According to r2SCAN, Fe on Ga's site near the interface of amorphous SiO2 on amorphous InGaZnO4 (2.6 Å into the amorphous InGaZnO4 from interface 1) (remark: one site in one model; one charge is only metastable; the glass itself may hold the carrier) has a +2/+1 CTL referenced to the VBM of amorphous InGaZnO4 of -0.05 eV.
According to r2SCAN, In_Al near the a-Al2O3/a-InGaZnO4 interface (0.2 Å into the amorphous InGaZnO4 from interface 1, at a site bonded to 5 O) (remark: one site in one model; a metastable level in HSE06; involves a charge at which the stack's own anions bond to each other; the same calculation in HSE06 missed its lab check) has a +2/+1 CTL referenced to the VBM of amorphous InGaZnO4 of 0.44 eV.